Within r2SCAN+rVV10, a surface Ta atom (bonded to H and 4 N, and to Si of the adsorbate; 0.6 Å below the adsorbate-free surface's top heavy atom) beside reacted SiH3(NiPr2) (split into C6H16NSi (on N and Ta) and H (on Ta)) on bare cubic TaN(100), distorted (coverage 0.65 per nm²) (remark: the thin slab distorts; the surface is metastable, as it has a lower form; other products may be lower) is found to have a bond length Ta-H of 1.86 Å, a shortest bond length Ta-N of 2.22 Å, a longest bond length Ta-N of 2.32 Å and a bond length Ta-Si (to the adsorbate) of 2.57 Å.